Computed values

| Formula | Case | Theory | Remark | Magnetic moment of the Co solute [μB] |
|---|---|---|---|---|
| Co_Al substitutional defect at the Σ3 (112)/[1-10] symmetric tilt GB in L1₂ Al3Sc | with 1.22 solute atoms per square nanometre | PBEsol | the functionals differ on the solute's moment | 0.00 |